At the LDA level, AlGaInAs₃ in Imm2 shows a directional harmonic mean hole mass ⟨1/m_h*⟩⁻¹ of 0.092 mₑ.
According to PET-OMat-S (machine-learned potential), AlGaIn₂P₄ in P4̄m2 ((001)-plane biaxial strain: -0.5%) has a volume per atom of 23.4 Å³/atom.
According to SevenNet-0 (machine-learned potential), TlCuO in Cmcm (remark: doubtful: it relaxed to a cell whose proportions differ from the given one's by over 8%) has a frequency of the lowest Γ-point optical mode (negative values denote imaginary frequencies) of -89.77 cm^-1.
According to AM05, PbCsBr₂Cl in P4/mmm ((110)-plane biaxial strain: -2%) has a frequency of the lowest Γ-point optical mode (negative values denote imaginary frequencies) of -56.47 cm^-1.
According to PBEsol, ZrTiO₄ in Cmmm has a ΔE relative to R3̄m of -89.58 meV/atom.
According to optB88-vdW, a sheet of PbCl₂ (constrained to the PbBr₂ lattice) has a valence band maximum below the vacuum level of 7.64 eV.
At the PBEsol level, Ti₃HfO₈ in Pmmm shows a calculated density of 6.547 g/cm3, a mean nearest-neighbour (NN) spacing of 2.069 Å, a cell parameter a of 3.459 Å, a unit cell dimension b of 4.851 Å, a c-axis lattice parameter of 6.803 Å and an average Ti-site bond length (8 nearest neighbors) of 2.086 Å.
At the PBE+U level, Ag2MnSiO5 in P4/nmm shows a cell parameter a of 6.488 Å and a c-axis lattice parameter of 5.425 Å.
At the GW (G0W0 from PBEsol) level, 3C-SiC ((001)-plane biaxial strain: +1%) shows a calculated smallest direct gap of 5.528 eV. As measured, unstrained SiC (cubic, F-43m) has a smallest direct gap of 6.0 eV (300 K).
According to r²SCAN+rVV10, SnTi₂Pb₃O₉ in Cm (applied [001]–[010] shear of +1.5%) has a calculated bandgap of 2.68 eV.
According to PBE, VHf₃N₄ in Pm3̄m (constrained to the Hf₃TiN₄ lattice) (remark: doubtful) has a DOS within ~0.2 eV of E_F of 0.399 states/eV per atom and a maximum local spin moment of 1.715 μB.
At the r2SCAN level, 2H-CuAlO2 in P63/mmc (+2.4% biaxial strain in the (0001) plane) shows a strain energy E_s of 12.48 meV/atom and a half-trace of the in-plane stress tensor (compression negative) of 8.031 GPa.
At the HSE06@PBE level, SnGeSiN₄ in Pm shows a calculated smallest direct gap of 2.885 eV.
According to PBEsol, HfAl₂SrO₆ in R32 (remark: doubtful) has a directional harmonic mean hole mass ⟨1/m_h*⟩⁻¹ of 1.064 mₑ.
At the PBE level, cassiterite (SnO₂) ((001)-plane biaxial strain: +2%) (remark: doubtful) shows a strain energy E_s of 7.446 meV/atom.
According to HSE03, a sheet of CaH₄ZnO₄ has a calculated bandgap of 4.13 eV.